Calculations on InGaS$_3$ in No. 169 with r²SCAN+rVV10 yield a density of 4.00 g/cm³, an energy above competing phases of 6 meV/atom and a cohesive energy of 3.78 eV/atom.

With r2SCAN, we obtain for Ca$_6$ZrO$_8$ in No. 225 a density of 3.51 g/cm³, an energy above competing phases of 16 meV/atom and a cohesive energy of 6.06 eV/atom.

Calculations on Ba$_3$ZnNb$_2$O$_9$ in No. 164 with r2SCAN yield a density of 6.49 g/cm³, an energy above competing phases of -24 meV/atom and a cohesive energy of 6.06 eV/atom. In experiments on it, the density is 6.511 g/cm³ (1:2 ordered hexagonal perovskite, theoretical density from lattice parameters).

With r²SCAN+rVV10, we obtain for ZnHfB$_4$C$_{16}$N$_{16}$ in No. 164 a density of 2.06 g/cm³, an energy above competing phases of 607 meV/atom, a cohesive energy of 5.99 eV/atom and a states at Fermi level of 0.08 per eV per atom.

With r²SCAN+rVV10, we obtain for ZnInAsSe in No. 160 a density of 5.44 g/cm³, an energy above competing phases of 49 meV/atom and a cohesive energy of 3.06 eV/atom.

With r2SCAN, we obtain for Zr$_{36}$Be in No. 5 (spin-restricted) a density of 6.37 g/cm³, a cohesive energy of 5.59 eV/atom and a states at Fermi level of 0.841 per eV per atom.

With r²SCAN+rVV10, we obtain for Sc$_3$SnO in No. 63 a density of 5.05 g/cm³, an energy above competing phases of 36 meV/atom, a cohesive energy of 5.48 eV/atom and a states at Fermi level of 0.60 per eV per atom.

With r2SCAN, we obtain for YZr$_{26}$P$_{27}$ in No. 225 a density of 5.43 g/cm³, an energy above competing phases of 45 meV/atom, a cohesive energy of 6.03 eV/atom and a states at Fermi level of 0.43 per eV per atom.

With r2SCAN, we obtain for Ti3V3Ge5 in C2/m a density of 6.74 g/cm³, an energy above competing phases of -11 meV/atom, a cohesive energy of 4.91 eV/atom and a states at Fermi level of 0.43 per eV per atom.

Calculations on Cu24NiSn4W3S32 in I-42m with r2SCAN yield a density of 5.08 g/cm³, an energy above competing phases of 42 meV/atom, a cohesive energy of 4.01 eV/atom and a states at Fermi level of 0.19 per eV per atom.

With r²SCAN+rVV10, we obtain for Ag8TiS6 in Pna21 a density of 6.22 g/cm³, an energy above competing phases of 6 meV/atom and a cohesive energy of 3.63 eV/atom.

With r2SCAN, we obtain for PrZn$_{11}$ in No. 141 a density of 7.63 g/cm³, an energy above competing phases of -4 meV/atom and a states at Fermi level of 0.23 per eV per atom. When it is measured, the density is 7.35 g/cm³ (BaCd11 type, X-ray density, X-ray powder diffraction).

Calculations on In$_2$Te$_2$S in No. 44 with r²SCAN+rVV10 yield a density of 5.25 g/cm³, an energy above competing phases of 45 meV/atom and a cohesive energy of 3.17 eV/atom.

With r²SCAN+U, we obtain for Ba$_7$Cu$_{24}$ScO$_{32}$ in No. 8 a density of 5.45 g/cm³, an energy above competing phases of 62 meV/atom and a states at Fermi level of 0.14 per eV per atom.

With r²SCAN+rVV10, we obtain for Li6ZnPb in R-3m a density of 3.76 g/cm³, an energy above competing phases of 47 meV/atom, a cohesive energy of 2.04 eV/atom and a states at Fermi level of 0.32 per eV per atom.

With r2SCAN, we obtain for Lu$_{16}$Bi$_{15}$NbO$_{48}$ in No. 1 a density of 9.32 g/cm³, an energy above competing phases of 93 meV/atom and a cohesive energy of 5.63 eV/atom.

Calculations on B$_4$C in No. 8 with r2SCAN yield a density of 2.54 g/cm³, an energy above competing phases of -41 meV/atom and a cohesive energy of 6.58 eV/atom. In experiments on B4C (R-3m), the density is 2.52 g/cm³ (pore-free) and the cohesive energy is 3020 kJ/mol.

Calculations on cubic K$_2$SiF$_6$ with r²SCAN+rVV10 yield a density of 2.93 g/cm³, an energy above competing phases of 5 meV/atom and a cohesive energy of 4.79 eV/atom. Experiment gives K2SiF6 (Fm-3m) a density of 2.66 g/cm³ (cubic).

Calculations on Cu$_2$FeSnSe$_4$ in No. 121 with r2SCAN yield a density of 5.58 g/cm³, an energy above competing phases of 28 meV/atom and a cohesive energy of 3.59 eV/atom. When Cu2FeSnSe4 (I-42m) is measured, the density is 5.63 g/cm³ (tetragonal, calculated from X-ray cell).

Calculations on NaLiAs2S4 in P1 with r2SCAN yield a density of 2.94 g/cm³, an energy above competing phases of 5 meV/atom and a cohesive energy of 3.22 eV/atom.

With r2SCAN, we obtain for Ca$_3$VN$_3$ in No. 63 a density of 3.20 g/cm³, an energy above competing phases of -38 meV/atom and a cohesive energy of 4.88 eV/atom.

With r2SCAN, we obtain for LiNi$_9$O$_{10}$ in No. 2 a density of 6.51 g/cm³, an energy above competing phases of 11 meV/atom, a cohesive energy of 4.83 eV/atom and a states at Fermi level of 0.30 per eV per atom.

With r2SCAN, we obtain for NiBeP in No. 62 a density of 4.80 g/cm³, an energy above competing phases of 86 meV/atom, a cohesive energy of 4.31 eV/atom and a states at Fermi level of 0.41 per eV per atom.

Calculations on Na3OI in P63/mmc with r²SCAN+rVV10 yield a density of 3.38 g/cm³, an energy above competing phases of 11 meV/atom and a cohesive energy of 2.97 eV/atom.